First-principles data

PBEsol (partly with r2SCAN force constants) + T-matrix and Boltzmann transport gives Ag at the Al position in aluminum nitride (q = -2, defect density 1×10²⁰ cm⁻³, RTA at 300 K, without phonon-carrier scattering) (remark: the same calculation in r2SCAN missed its lab check on dopants that give free carriers; the defect's scattering is probably a little low; from a small supercell, whose images affect the defect strongly) an upper cutoff frequency for 50% of the cumulative phonon thermal conductivity of 5.5 THz and a mean free path below which phonons carry 50% of the heat of 77 nm.
HSE06 (partly with r2SCAN force constants) + T-matrix and Boltzmann transport gives a substitutional O dopant in carbon (space group Fd-3m) (1 × 10²⁰ cm⁻³ defects in the +1 charge state, 1 unpaired electron each, at 300 K in the relaxation time approximation, excluding scattering by free carriers) (remark: the same calculation in r2SCAN missed its lab check on dopants that give free carriers; leaves out scattering by the defect's spin or reorientation; from a small supercell, whose images affect the defect strongly) an upper cutoff frequency for 50% of the cumulative phonon thermal conductivity of 6.3 THz and a mean free path below which phonons carry 50% of the heat of 1600 nm.
PBEsol (partly with r2SCAN force constants) + T-matrix and Boltzmann transport predicts that interstitial Si in diamond-cubic Ge (space group Fd-3m) (charge +2, no free-carrier scattering, 1e20 defects/cm³, 300 K, relaxation-time approximation) (remark: the same calculation in r2SCAN missed its lab check on dopants that give free carriers; from a small supercell, whose images affect the defect strongly; the host's gap nearly or wholly closes in this functional) has an upper cutoff frequency for 50% of the cumulative phonon thermal conductivity of 0.99 THz and a mean free path below which phonons carry 50% of the heat of 940 nm.
PBEsol (partly with r2SCAN force constants) + T-matrix and Boltzmann transport gives Sb at the Ga position in indium gallium zinc oxide (space group R3m) (ordered structure, neutral defects at 1 × 10²⁰ cm⁻³, 300 K, RTA) (remark: the same calculation in r2SCAN missed its lab check; the real, disordered material conducts heat much less well) an upper cutoff frequency for 50% of the cumulative phonon thermal conductivity of 1.3 THz and a mean free path below which phonons carry 50% of the heat of 170 nm.
r2SCAN + T-matrix and Boltzmann transport gives Li in an interstitial position in 4H-silicon carbide (polytype 4H, defect charge +1, defect conc. 1E20/cm3, temp. 300 K, RTA, excl. free-carrier scattering) (remark: this method missed its lab check on dopants that give free carriers; the defect's scattering is probably a little low) an upper cutoff frequency for 50% of the cumulative phonon thermal conductivity of 4.3 THz and a mean free path below which phonons carry 50% of the heat of 980 nm.
HSE06 (partly with r2SCAN force constants) + T-matrix and Boltzmann transport gives Hf on Ga's site in β-Ga2O3 (space group C2/m) (octahedral Ga site, charge +1, no free-carrier scattering, 1e20 defects/cm³, 300 K, relaxation-time approximation) (remark: the same calculation in r2SCAN missed its lab check on dopants that give free carriers; the defect's scattering is probably a little low) an upper cutoff frequency for 50% of the cumulative phonon thermal conductivity of 2.0 THz and a mean free path below which phonons carry 50% of the heat of 58 nm.
r2SCAN + T-matrix and Boltzmann transport predicts that Ce at the Mg position in magnesia (q = +2, defect density 1×10²⁰ cm⁻³, RTA at 300 K, without phonon-carrier scattering) (remark: this method missed its lab check on dopants that give free carriers; the defect's scattering is probably a little low) has an upper cutoff frequency for 50% of the cumulative phonon thermal conductivity of 6.3 THz and a mean free path below which phonons carry 50% of the heat of 20 nm.
HSE06 (partly with r2SCAN force constants) + T-matrix and Boltzmann transport predicts that V_N in zinc blende boron nitride (q = +3, defect density 1×10²⁰ cm⁻³, RTA at 300 K, without phonon-carrier scattering) (remark: the same calculation in r2SCAN missed its lab check on dopants that give free carriers; the defect's scattering is probably a little low; a lower structure may have been missed; this charge state may not be the stable one) has an upper cutoff frequency for 50% of the cumulative phonon thermal conductivity of 5.1 THz and a mean free path below which phonons carry 50% of the heat of 570 nm.